{"compound": "IrSi", "space_group": "Pnma, orthorhombic", "system": "Br bound to the Si vacancy, Br next to 6 Ir and 4 Si", "method": "PBEsol on rescaled r2SCAN geometries", "remark": "not checked against measurements; the lowest interstitial has a host atom off its site, which may take a high barrier to reach; the small cell strains the interstitial, raising its energy", "E_b of interstitial Br to the vacancy (no ZPE, E_b > 0 for attraction) [eV]": 5.31, "Br–vacancy binding energy (relative to interstitial Br, positive for attraction, with r2SCAN ZPE correction) [eV]": 5.31}